1. β-Si3N4(0001) (NH2: 6.0/nm², NH: 6.0/nm²), reaction Ga-N-H* + Ti(NMe2)4 → Ga-N-Ti(NMe2)3* + HNMe2 (next cycle's ligand exchange; following N-H* + GaMe3 → N-GaMe2* + CH4 and then N-GaMe2* + NH3 → N-GaMe(NH2)* + CH4 and then N-GaMe(NH2)* + NH3 → N-Ga(NH2)2* + CH4; the grafted Ga is bonded to one N and one NH2 of the surface), 1.50 nm² supercell: transition-state theory on r2SCAN+rVV10 (remark: this method missed its lab check on barriers) log_10 k(100 °C) for barrier crossing by the adsorbed reactant (k in s⁻¹) 4.0, log_10 k(200 °C) for barrier crossing by the adsorbed reactant (k in s⁻¹) 5.9, log_10 k(300 °C) for barrier crossing by the adsorbed reactant (k in s⁻¹) 7.1, log_10 k(400 °C) for barrier crossing by the adsorbed reactant (k in s⁻¹) 8.0
2. α-cristobalite SiO2(101) surface with 4.9 single silanol groups/nm², reaction Ta-O-H* + AlMe3 → Ta-O-AlMe2* + CH4 (next cycle's ligand exchange; following O-H* + TaCl5 → O-TaCl4* + HCl and then O-TaCl4* + H2O → O-TaCl3(OH)* + HCl and then O-TaCl3(OH)* + H2O → O-TaCl2(OH)2* + HCl and then O-TaCl2(OH)2* + H2O → O-TaCl(OH)3* + HCl and then O-TaCl(OH)3* + H2O → O-Ta(OH)4* + HCl; the grafted Ta is bonded to one O and one OH of the surface), 1.63 nm² supercell: transition-state theory on RPBE//r2SCAN+rVV10 (remark: r2SCAN+rVV10 missed its lab check on barriers) log_10 k(100 °C) for barrier crossing by the adsorbed reactant (k in s⁻¹) 5.4, log_10 k(200 °C) for barrier crossing by the adsorbed reactant (k in s⁻¹) 7.2, log_10 k(300 °C) for barrier crossing by the adsorbed reactant (k in s⁻¹) 8.4, log_10 k(400 °C) for barrier crossing by the adsorbed reactant (k in s⁻¹) 9.2
3. hydroxylated bixbyite In2O3(111) with 3.4 bridging OH/nm², reaction O-H* + GaMe3 → O-GaMe2* + CH4 (first ligand exchange), 1.78 nm² surface cell: transition-state theory on ωB97M-V//r2SCAN+rVV10 (remark: r2SCAN+rVV10 missed its lab check on barriers; a higher saddle may lie on the way) base-10 logarithm of the rate constant (s⁻¹) at 100 °C, with the adsorbed state as the initial state -1.6, base-10 logarithm of the rate constant (s⁻¹) at 200 °C, with the adsorbed state as the initial state 1.5, base-10 logarithm of the rate constant (s⁻¹) at 300 °C, with the adsorbed state as the initial state 3.5, base-10 logarithm of the rate constant (s⁻¹) at 400 °C, with the adsorbed state as the initial state 4.9
4. clean Ge(001)-(2×1) apart from the reaction site, reaction CH2CH(CH3)2* → H* + CH2C(CH3)2(g) (β-hydride elimination; the group's β H atom goes to a surface Ge atom that is two bonds from its site) at the two atoms of one dimer (Ge-CH2CH(CH3)2 and Ge-H), 2.56 nm² surface cell: transition-state theory on rev-vdW-DF2//r2SCAN+rVV10 (remark: not checked against measurements; the products lie above the transition state) log10(k/s⁻¹) at 300 °C 2.6, log10(k/s⁻¹) at 400 °C 4.2, log10(k/s⁻¹) at 500 °C 5.4